First-principles data

formula	space group	system	functional	remark	result
TiSi$_{3}$O$_{8}$	P3	at p = 1.5 GPa	GGA-PBEsol	-	hole mass (harmonic mean over directions) 1.911 m_e
AlGaAsSb	R3m	-	GGA-PBEsol	-	hole mass (harmonic mean over directions) 0.113 m_e
SnZrSrPbO$_{6}$	P4/mmm	-	GGA-PBEsol	-	hole mass (harmonic mean over directions) 1.473 m_e
half-Heusler FeTaSb	-	[110] axis strained by +3%, remaining dimensions unchanged	GLLB-SC	doubtful	hole mass (harmonic mean over directions) 0.946 m_e
Na$_{2}$GeO$_{3}$ (sodium germanate)	Cmc2$_{1}$	-1.5% (001) biaxial strain	WC	-	hole mass (harmonic mean over directions) 3.284 m_e
AlInP$_{2}$	P$\bar{4}$m2	ε_[001] = -1%, uniaxial	GGA-PBE	-	hole mass (harmonic mean over directions) 0.246 m_e; energy relative to the unstrained cell 0.505 meV/atom; uniaxial stress, positive in tension -0.659 GPa
Ga3Al3P2As4	P3m1	+2.25% shear strain between [1-100] and [0001]	GGA-PBE	-	hole mass (harmonic mean over directions) 0.207 m_e
TiHfSrBaO$_{6}$	Cm	ε_[001] = +1%, uniaxial	GGA-PBE	doubtful	hole mass (harmonic mean over directions) 1.391 m_e
ZnCd$_{3}$S$_{4}$	P3m1	-2.4% (0001) biaxial strain	GGA-PBE	-	hole mass (harmonic mean over directions) 0.360 m_e; energy relative to the unstrained cell 8.481 meV/atom; mean in-plane stress, positive in tension -2.350 GPa
Bi$_{2}$SbAsSe$_{3}$Te$_{3}$	-	2D form, +1% equibiaxial in-plane strain	GGA-PBEsol	doubtful	hole mass (harmonic mean over directions) 0.484 m_e
GeSi$_{5}$N$_{8}$	Pm	-	rev-vdW-DF2	-	hole mass (harmonic mean over directions) 1.042 m_e
Zr$_{2}$CaPbO$_{6}$	I$\bar{4}$2m	-	SCAN	-	hole mass (harmonic mean over directions) 1.356 m_e
Rb$_{2}$SeCl$_{3}$I$_{3}$	R3m	at p = 4 GPa	GGA-PBEsol	-	hole mass (harmonic mean over directions) 0.688 m_e
TiHfPb$_{2}$O$_{6}$	P4mm	-1.5% (100) biaxial strain	AM05	-	hole mass (harmonic mean over directions) 0.532 m_e
Ti$_{2}$ZrHfS$_{8}$	P3m1	-	optB88-vdW	doubtful: the gap is so narrow that the bands may be inverted	hole mass (harmonic mean over directions) 0.745 m_e
Ti$_{2}$LaKO$_{6}$	Pmm2	+5.4% shear, axes [001] and [010]	GGA-PBEsol	doubtful	hole mass (harmonic mean over directions) 1.395 m_e
beta-silicon nitride	-	+2% (0001) biaxial strain	GGA-PBE	doubtful	hole mass (harmonic mean over directions) 1.229 m_e; energy relative to the unstrained cell 13.82 meV/atom
Al$_{2}$In$_{5}$N$_{7}$	C2	+0.8% (001) biaxial strain	rev-vdW-DF2	-	hole mass (harmonic mean over directions) 0.205 m_e
Sc$_{2}$YLuO$_{6}$	P4/mmm	-	GGA-PBE	doubtful	hole mass (harmonic mean over directions) 0.660 m_e
tausonite (strontium titanate)	-	[001] axis strained by +2%, remaining dimensions unchanged	DFT-LDA	doubtful	hole mass (harmonic mean over directions) 1.186 m_e
GeSiO4	P2	-1.5% uniaxial strain along [001], other dimensions held	r2SCAN meta-GGA	doubtful	hole mass (harmonic mean over directions) 4.558 m_e
AlPb2NbO6	Pmm2	on the lattice of ScPb2NbO6	GGA-PBE	-	hole mass (harmonic mean over directions) 0.750 m_e
Al$_{2}$Lu$_{5}$LaO$_{12}$	Cm	-	GGA-PBEsol	doubtful	hole mass (harmonic mean over directions) 2.085 m_e
W$_{4}$S$_{3}$Se$_{5}$	Pm	+3.6% shear, axes [010] and [001]	GFN1-xTB (tight binding)	-	hole mass (harmonic mean over directions) 0.725 m_e; energy relative to the unstrained cell 1.110 meV/atom; shear stress 0.521 GPa
Ga4PAs3	Pc	+2% biaxial strain in the (010) plane	r2SCAN meta-GGA	-	hole mass (harmonic mean over directions) 0.135 m_e
Ga$_{4}$TeSe$_{2}$S	P3m1	-	PBE+D3(BJ)	-	hole mass (harmonic mean over directions) 0.272 m_e; shear modulus (Hill average) 20.00 GPa; Young's modulus (Hill average) 49.32 GPa; elastic constant C11 89.71 GPa; elastic constant C12 23.06 GPa
GaB$_{5}$N$_{6}$	P$\bar{6}$2m	-1.6% (11$\bar{2}$0) biaxial strain	GFN1-xTB (tight binding)	doubtful: it relaxed to a cell whose proportions differ from the given one's by over 8%	hole mass (harmonic mean over directions) 1.245 m_e; energy relative to the unstrained cell 4.742 meV/atom; mean in-plane stress, positive in tension -4.576 GPa
1:2 ordered perovskite barium magnesium niobate	-	ε_[0001] = -3.6%, uniaxial	r2SCAN meta-GGA	-	hole mass (harmonic mean over directions) 1.342 m_e; energy relative to the unstrained cell 15.30 meV/atom; uniaxial stress, positive in tension -9.752 GPa
Na2TeO3	Pma2	-	GGA-PBEsol	-	hole mass (harmonic mean over directions) 1.822 m_e
NaCl-type potassium bromide	-	at p = 2 GPa	GGA-PBE	-	hole mass (harmonic mean over directions) 1.185 m_e
Ga$_{2}$TeSe	P$\bar{3}$m1	-	DFT-LDA	doubtful: the gap is so narrow that the bands may be inverted	hole mass (harmonic mean over directions) 0.077 m_e
Ga$_{4}$InAlP$_{4}$As$_{2}$	Cm	-2% (100) biaxial strain	r2SCAN meta-GGA	-	hole mass (harmonic mean over directions) 0.234 m_e